Simulation summary

PBEsol+DMFT predicts that CuSrO₆I (P312) (+1.5% [11̄00] uniaxial strain) has a max. long-lived d moment (PM state) of 1.579 Bohr magnetons and a largest unscreened (instantaneous) d-shell local moment of 1.669 Bohr magnetons.
BLYP+U+SOC gives ZrNiF₆ (Fm3̄m) (-1.5% (001) biaxial strain) a magnetization M of 0.25 μB/atom.
HSE06 predicts that titanium (Ibam) has a DOS near EF (about ±0.2 eV) of 0.400 states/eV per atom.
r²SCAN predicts that NiRhCa (Imma) has an electron-phonon coupling strength λ of 0.248 and a conduction-electron mean free path at 300 K of 7.950 nm.
r²SCAN gives ordered Mg₀.₅Hg₀.₅Se (P4̄m2) (+2.4% (001) biaxial strain) a calculated direct gap Eg,dir of 1.011 eV.
PET-OMat-S (machine-learned potential) predicts that AlScYN₃ (P3m1) (-1% [0001] uniaxial strain) has an average lattice thermal conductivity at 300 K of 6.979 W/(m K), a κph(300 K) perpendicular to the c axis of 6.832 W/(m K), a c-axis phonon thermal conductivity κph at T = 300 K of 7.274 W/(m K) and a κl,avg (300 K, no isotope scattering) of 6.980 W/(m K).
OFR2 gives NbNiSn (F-43m) (at 4.5 GPa) a calculated band gap of 0.00 eV.
r²SCAN gives PbGe₅ (P6₃mc) an E_form of 0.16 eV per atom.
HSE06 gives Pb₂TiO₆ (P3̄1m) a calculated band gap of 2.42 eV.
PBEsol+DMFT gives Ga₂PdAgTi₂ (P6̄m2) (under 12 GPa) a max. long-lived d moment (PM state) of 0.223 Bohr magnetons, a largest unscreened (instantaneous) d-shell local moment of 1.651 Bohr magnetons and a quasi-particle mass in units of the bare band mass of 1.213.
PBEsol predicts that CrVO4-type InPO4 (Cmcm) has an E_form of -2.12 eV per atom.
HSE06 predicts that ordered Mg₂PtSn₀.₅Ge₀.₅ (P6̄m2) (remark: doubtful: it includes the strain energy of another functional's geometry) has an E_form of -0.64 eV per atom.